Computed values

Ni2CoIn2 [P-3m1, trigonal]
functional: PBEsol
DOS within ~0.4 eV of E_F: 1.102 states/eV per atom
spin polarization near the Fermi level: -55.11 %
maximum site-projected spin moment: 1.750 Bohr magnetons

Sc3ZrPd12 [P4/mmm, tetragonal]
functional: PBEsol
DOS within ~0.4 eV of E_F: 0.596 states/eV per atom

BaAg2Al [P63/mmc, hexagonal]
functional: r²SCAN+SOC
DOS within ~0.4 eV of E_F: 0.514 states/eV per atom

TiRuGe [Pnma, orthorhombic], As_Ge, 1-in-8 replacement
functional: BEEF-vdW
DOS within ~0.4 eV of E_F: 0.618 states/eV per atom

LiRaAgAs2 [I-4m2, tetragonal], Pb_As, 1-in-10 replacement
functional: PBEsol
DOS within ~0.4 eV of E_F: 0.235 states/eV per atom

VPd14Ga [P4/mmm, tetragonal], Vac_Pd (q = 0) (site 1 of 5), simulation box of 32 atoms
functional: r2SCAN
DOS within ~0.4 eV of E_F: 1.061 states/eV per atom

Sc12TiAl3 [P4/mmm, tetragonal], La_Sc (site 1 of 5), 1-in-24 replacement
functional: HSE06
DOS within ~0.4 eV of E_F: 0.960 states/eV per atom

Cr3Si-type Mo3Si
functional: LDA
DOS within ~0.4 eV of E_F: 0.496 states/eV per atom

Y3Fe2B2N3 [I4/mmm], neutral Fe vacancy, 50-atom cell
functional: PBEsol
DOS within ~0.4 eV of E_F: 0.316 states/eV per atom
spin polarization near the Fermi level: -16.19 %
net magnetic moment of the simulation cell (spin only): 8.676 Bohr magnetons
maximum site-projected spin moment: 1.315 Bohr magnetons

Hf4AuGeN2 [P-6m2, hexagonal]
functional: WC
DOS within ~0.4 eV of E_F: 0.400 states/eV per atom

Zr6RuBi2 [P31m, trigonal]
functional: LDA
DOS within ~0.4 eV of E_F: 0.953 states/eV per atom

Sc8As3PSe4 [R-3m, rhombohedral], Cl_Se (site 1 of 2), 1-in-8 replacement
functional: HISS
DOS within ~0.4 eV of E_F: 0.324 states/eV per atom

Hf3Si [I4/mmm]
functional: PBEsol
DOS within ~0.4 eV of E_F: 0.853 states/eV per atom

half-Heusler MgCuSb, V_Mg (q = 0), simulation box of 24 atoms
functional: LDA
DOS within ~0.4 eV of E_F: 0.229 states/eV per atom

BaNb4O6 [P4/mmm, tetragonal]
functional: HSE06
DOS within ~0.4 eV of E_F: 0.163 states/eV per atom

VAu3 [I4/mmm, tetragonal]
functional: r2SCAN
DOS within ~0.4 eV of E_F: 0.671 states/eV per atom
maximum site-projected spin moment: 2.563 Bohr magnetons

Sc3HfAl8 [Cm, monoclinic]
functional: r2SCAN
DOS within ~0.4 eV of E_F: 0.443 states/eV per atom

Ba3Sn2BiO9 [P-3m1, trigonal], V_Sn (q = 0), simulation box of 30 atoms
functional: r2SCAN
remark: doubtful: a missing or small moment may come from starting with too little spin, or none
DOS within ~0.4 eV of E_F: 0.540 states/eV per atom

NbMoSe3Te [P-3m1, trigonal]
functional: r²SCAN+SOC
DOS within ~0.4 eV of E_F: 0.421 states/eV per atom

Pt5Pd2Zn [C2/m, monoclinic], V_Zn (q = 0), simulation box of 32 atoms
functional: PBEsol
DOS within ~0.4 eV of E_F: 1.058 states/eV per atom

SnSi5CGe5 [Cm, monoclinic], V_Si (q = 0) (site 4 of 5), simulation box of 36 atoms
functional: GFN1-xTB (tight binding)
DOS within ~0.4 eV of E_F: 0.311 states/eV per atom

BaMgZnGa2 [I-4m2, tetragonal]
functional: PBEsol
DOS within ~0.4 eV of E_F: 0.490 states/eV per atom
Voigt–Reuss–Hill shear modulus: 31.74 GPa
Young's modulus (Voigt–Reuss–Hill average): 77.83 GPa
stiffness matrix element C11: 90.41 GPa
stiffness matrix element C12: 19.15 GPa
stiffness matrix element C13: 32.31 GPa

Au4Cu3In [C2/m], neutral Cu-on-In antisite, 32-atom cell
functional: LDA
DOS within ~0.4 eV of E_F: 0.316 states/eV per atom

U2N2Te [I4/mmm, tetragonal], S_N, 1-in-10 replacement
functional: LDA
DOS within ~0.4 eV of E_F: 1.873 states/eV per atom
spin polarization near the Fermi level: 82.99 %
net magnetic moment of the simulation cell (spin only): 20.93 Bohr magnetons
maximum site-projected spin moment: 1.535 Bohr magnetons